{"compound": "m-zirconium dioxide", "system": "Zr interstitial, charge +1, spin 1/2, about C1 symmetry, nucleus: Zr with 7 O at 2.06 to 2.33 Å and 1 Zr at 2.57 Å, 2.57 Å from the atom with the most spin", "method": "r2SCAN on HSE06 geometries", "remark": "hardly checked against measurements for such a metal; much of the isotropic part may be the PAW potential's error; the isotropic part is numerically unsure by about 3 MHz; the orbital term is left out, and may be large; the isotropic part lacks core polarization; in a test radical the isotropic part was over 25% off the all-electron value", "a_iso(⁹¹Zr) [MHz]": 6.25}
{"compound": "amorphous SiO2 surface with an OH density of 4.1 nm⁻²", "system": "reaction O-H* + Zr(NMe2)4 → O-Zr(NMe2)3* + HNMe2 (with further changes of bonds; Zr(NMe2)4 = tetrakis(dimethylamido)zirconium), 10 Pa gas pressure, 1.45 nm² cell", "method": "transition-state theory on rev-vdW-DF2//r2SCAN+rVV10", "remark": "not checked against measurements; an upper limit; one patch of a glass that a learned potential made; other bonds change too; the slab has a lower form", "E_a,des of the gaseous product at 250 °C (Arrhenius) [eV]": 1.01, "log10 of the desorption rate constant of the gaseous product in s⁻¹ at 250 °C": 7.7}
{"compound": "ruthenium aluminide (RuAl)", "space_group": "Pm-3m", "system": "shear plane (110), shear direction [001], isotropic tension held at 2 GPa, remaining stresses relaxed, with the hydrostatically expanded crystal as the stress and strain reference", "method": "DFT-r2SCAN", "remark": "run without spin, though a magnetic state lies lower at the highest stress", "ρv² of the slowest elastic wave under 14% shear strain [GPa]": 55.7, "ρv² of the slowest elastic wave under 17.5% shear strain [GPa]": 37.6}
{"compound": "gas-phase reaction SiHBr3 → SiHBr2 + Br", "method": "a collision-limit estimate on ωB97M-V//PBE0-D3(BJ) with Lindemann falloff", "remark": "not checked against measurements", "log k upper limit (base 10, k in s⁻¹) at 300 °C and 100 Pa N2": -18.5}
{"compound": "layered hexagonal (held flat) GaN with Sc on 8.33% of the cation sites", "system": "clamped to the wurtzite phase's (0001) plane at -2% biaxial strain, one quasi-random Ga44Sc4N48 cell", "method": "r2SCAN+rVV10", "mean Bader charge on Ga atoms [e]": 1.67, "mean Bader charge on Sc atoms [e]": 1.91, "mean Bader charge on N atoms [e]": -1.69}
{"compound": "S substituting for Ni at the metastable form of the coincidence interface of NiAl(110) with N-terminated wurtzite AlN(000-1)", "system": "one solute atom per 0.93 nm², with AlN strained 3.7% and -2.7% to fit a 8:11 surface-cell match at 12.4° rotation", "method": "RPBE", "remark": "the same calculation in r2SCAN missed its lab check; an idealized interface, with no sites tried inside the AlN; the clean interface may be only metastable; a lower, rearranged form isn't counted; the conductor would break within itself first; the fracture surfaces are metastable; includes a transfer of charge that parted faces wouldn't have", "effect of solute on work of separation, per solute atom, Rice-Wang (positive = cohesion-enhancing, negative = embrittling), AlN-side fracture surface carrying the solute [eV]": -1.64}
{"compound": "gas-phase dissociative ionization e⁻ + TaMeCl → TaCl + CH3⁺ + 2 e⁻", "method": "B2GP-PLYP-D3(BJ)//ωB97X-D3(BJ)", "remark": "not checked against measurements; includes a large, rough spin-orbit shift; a ground state's spin is unsure; spin-contaminated", "0 K thermochemical threshold energy [eV]": 12.78}
{"compound": "Si(111) with one Cl on each top Si atom", "system": "etch step F(g) → F (on its neighbour Si), with the surface's Si-Si parted (the first reaction of F• near the Si-Si back bond of (*Si)2SiCl2; once the site has reacted with 1 Cl2), lateral cell area of 1.15 nm²", "method": "HSE06-D3(BJ)//r2SCAN+rVV10", "remark": "this method missed its lab check on barriers; a barrierless path may exist; an adsorbed atom starts beneath the surface; another bond may react more easily; includes the strain of a crowded layer; its electronic state is in doubt; semilocal DFT tends to lower or remove radicals' barriers; the etchant has already bound at the start; the saddle may be that of another motion", "activation energy from the initial state [eV]": 0.49, "ΔE_TS (relative to the separated reactants) [eV]": -1.99}